Task: estimate the r²SCAN result for Ti5N2 (C2/c).
Answer: resistivity at 300 K of a square wire 8 nm wide in r2SCAN, with any correction for spin-orbit coupling 96.0 μΩ cm, Drude lifetime of the electrons at 300 K in r2SCAN, with any correction for spin-orbit coupling 13.1 fs, phonon-limited resistivity at 77 K by Ziman's formula in r2SCAN, with any correction for spin-orbit coupling 7.20 μΩ cm, plasma energy in r2SCAN, with any correction for spin-orbit coupling 2.08 eV, rise of the phonon-limited resistivity with temperature at 300 K in r2SCAN, with any correction for spin-orbit coupling 0.419 % per K and ratio of the highest to the lowest resistivity by direction 1.59

Task: estimate the r2SCAN+rVV10 result for PbMgCa (Pnma).
Answer: energy of formation -0.57 eV/atom

Q: What does HSE06 give for Ni2V2O7 (P21/c)?
A: The calculated band gap is 3.72 eV.

Task: estimate the r2SCAN+U result for the (-112) surface of Cu3MgV4O14 (P1).
Answer: surface energy 0.56 J/m2

Task: estimate the r²SCAN result for chalcopyrite AgAlS2 (I-42d).
Answer: density 3.89 g/cm³ and cohesive energy 4.01 eV/atom
Experiment gives it a density of 3.94 g/cm³ (chalcopyrite).

Q: What does r²SCAN give for a (0001) slab of Cd2CaP2 (P-3m1)?
A: The surface energy is 0.53 J/m2.

Q: What does r²SCAN give for Sc2ReSi2 (C2/m)?
A: The energy of formation is -0.73 eV/atom.

Task: estimate the r2SCAN+U+rVV10 result for CuTl2AsO4 (P2_1).
Answer: net moment 0.00 μB/atom